Computed values

gaseous WF2 by r2SCAN-D4//PBE0-D3(BJ) (remark: spin-orbit coupling is treated only roughly; a ground state's spin is unsure) => energy of the quintet relative to the triplet -11.5 kJ/mol, energy of the broken-symmetry singlet relative to the triplet -13.2 kJ/mol